First-principles data

Q: What does r2SCAN+U give for Mn2CrTaO6 (R3)?
A: The VB1–VB2 splitting in the spin channel of the VBM is 0.00 eV.

Q: What does r2SCAN+U+rVV10 give for Na2VBr2Cl2 (Cmmm)?
A: The VB1–VB2 splitting in the spin channel of the VBM is 0.00 eV.

Task: estimate the r2SCAN+U result for Li3Fe2RhO6 (C2/m).
Answer: VB1–VB2 splitting in the spin channel of the VBM 0.00 eV

Q: What does r2SCAN+rVV10 give for Cs2MnSe2 (Ibam)?
A: The VB1–VB2 splitting in the spin channel of the VBM is 0.03 eV.

Q: What does r²SCAN give for Cs2K2RuO4 (C2/m)?
A: The VB1–VB2 splitting in the spin channel of the VBM is 0.00 eV.

Task: estimate the r2SCAN+rVV10 result for Na3Ce2NpSe6 (C2/m).
Answer: VB1–VB2 splitting in the spin channel of the VBM 0.00 eV and absolute VBM↑–VBM↓ separation 1.67 eV

Task: estimate the r2SCAN+U+rVV10 result for LiTl2TiBr6 (C2/m).
Answer: VB1–VB2 splitting in the spin channel of the VBM 0.85 eV

Q: What does r2SCAN+U give for TlNiCl3 (P6_3/mmc)?
A: The VB1–VB2 splitting in the spin channel of the VBM is 0.00 eV.

Q: What does r2SCAN+rVV10 give for Pd(BF4)2 (C2/m)?
A: The VB1–VB2 splitting in the spin channel of the VBM is 0.00 eV.

Q: What does r2SCAN+rVV10 give for Cs2Hg2UCl6 (C2/m)?
A: The VB1–VB2 splitting in the spin channel of the VBM is 0.01 eV and the absolute VBM↑–VBM↓ separation is 0.82 eV.

Task: estimate the r2SCAN+rVV10 result for FrCuPuSe3 (Cmcm).
Answer: VB1–VB2 splitting in the spin channel of the VBM 0.15 eV

Q: What does r2SCAN+U give for La2CoTi3O10 (I-4m2)?
A: The VB1–VB2 splitting in the spin channel of the VBM is 0.27 eV.

Task: estimate the r²SCAN result for Ba2HfTcO6 (Fm-3m).
Answer: VB1–VB2 splitting in the spin channel of the VBM 0.35 eV

Task: estimate the r2SCAN+U result for SrMo2(PO4)3 (P-1).
Answer: VB1–VB2 splitting in the spin channel of the VBM 0.00 eV

Q: What does r2SCAN+U give for Ra2LaWO6 (R-3m)?
A: The VB1–VB2 splitting in the spin channel of the VBM is 2.44 eV.

Task: estimate the r²SCAN result for Sr4Ti3IrO12 (P4/m).
Answer: VB1–VB2 splitting in the spin channel of the VBM 0.00 eV